Compound & Space group & Case & Functional & Total magnetic moment change ΔM upon vacancy formation [μB] \\
\hline
Fe₃GaAl₂ & Pmmm, orthorhombic & neutral Fe monovacancy & r²SCAN & 2.32 \\
LaSc3Se6 & P21/m & neutral Se vacancy & r²SCAN & 0.00 \\
Mg₄VO₅ & I4/m, tetragonal & neutral vanadium monovacancy & r2SCAN+U & 1 \\
Hg₂BeTe₃ & Imm2, orthorhombic & neutral Hg monovacancy & r2SCAN+rVV10 & 0.00 \\
HgCd4S5 & I-4 & neutral S vacancy & r2SCAN+rVV10 & 0.00 \\
Y4SiTe3 & Cmmm & neutral Te vacancy & r2SCAN+rVV10 & 0.00 \\
zinc-blende CdSe & F-43m & neutral Se vacancy & r2SCAN+rVV10 & 0.00 \\
Sr₆TaO₈ & Fm3̄m, cubic & neutral O monovacancy & r²SCAN & -1.09 \\